First-principles data

VCr₂S₄ in C2/m by r²SCAN + spin-orbit coupling -> orbital moments (spins along [0.08 0.34 1], Cr) -0.014 μB, orbital moments (spins along [0.08 0.34 1], V) -0.019 μB, orbital moments (spins along [0.11 1 −0.05], Cr) -0.014 μB, orbital moments (spins along [0.11 1 −0.05], V) -0.020 μB
Rh₅Ni₂V in Fmm2 by r²SCAN + spin-orbit coupling -> orbital moments (spins along a, Ni) 0.050 μB
In₂FeHf₆ in P6̄2m by r²SCAN + spin-orbit coupling -> orbital moments (spins along c, Fe) 0.026 μB
CoK₂FrO₂ in I4/mmm by r²SCAN + spin-orbit coupling -> orbital moments (spins along c, Co) 0.033 μB, orbital moments (spins along c, O) 0.000 μB, orbital moments (spins along a, O) 0.002 μB